At the r2SCAN level, H added to a regular Si-Si bond near the interface of SiO<sub>2</sub> on Si-strained Si<sub>0.75</sub>Ge<sub>0.25</sub>(001) (depth in Si<sub>0.75</sub>Ge<sub>0.25</sub> = 1.6 Å, relative to interface 1) (remark: one site in one model; its depth differs with its charge; the same calculation in HSE06 missed its lab check) shows an energy of the +1/-1 transition level relative to the valence-band edge of Si<sub>0.75</sub>Ge<sub>0.25</sub> of 0.35 eV.